DFT results

When a 3C-SiC crystal (F-43m) with 1.5×10²¹ tellurium atoms per cubic centimeter incorporated on 3.12% of its carbon sites (periodic neutral impurities, r2SCAN lattice of the undoped host, spin-orbit coupling neglected) is calculated with LAK on r2SCAN geometries (remark: not checked against measurements), the number of free electrons per dopant is 2.

When bismuth-doped 3C-SiC (F-43m) with [Bi_C] = 7.6×10²⁰ cm⁻³ (1.56% of that sublattice) (periodic neutral impurities, r2SCAN lattice of the undoped host, spin-orbit coupling neglected) is calculated with r2SCAN (remark: not checked against measurements), the number of free electrons per dopant is 1.

When H-doped β-Ga2O3 (C2/m, 1.67% of O sites substituted, 9.5×10²⁰ cm⁻³) (periodic supercell, dopant charge state q = 0, site next to 3 Ga (1 on tetrahedral sites), undoped r2SCAN cell parameters, site point group m, SOC not included) is calculated with LAK on r2SCAN geometries (remark: not checked against measurements; another form is close in energy, and other methods may prefer it), the number of free electrons per dopant is 1.

When InGaZnO4 (R3m) with Si on 25% of the In sites (3.1×10²¹ cm⁻³) (crystal with Ga and Zn in separate layers, periodic array of neutral dopants, at the undoped r2SCAN lattice, no spin-orbit coupling) is calculated with LAK on r2SCAN geometries (remark: not checked against measurements), the number of free electrons per dopant is 1.